According to r²SCAN+rVV10, the etch step (*O)3Si(OSi(CH3)3) + HF(g) + H2O(g) → (*O)2SiF(OSi(CH3)3) + *OH + H2O(g) (HF breaking the Si-O back bond, with H2O as the proton's relay) on amorphous SiO2 with 2.1 OSiMe3 and 2.1 OH per nm² (at the Si that starts bonded to O at 1.59, O at 1.61, O at 1.65 and O at 1.65 Å, whose 1.61 Å bond breaks, 1.45 nm² cell) (remark: one patch of a glass that a learned potential made; one site of one small amorphous model) has a ΔE_ZPE (coadsorption of both molecules, before reaction) of 0.18 eV and a zero-point contribution to ΔE_rxn from separated reactants to separated products of 0.09 eV.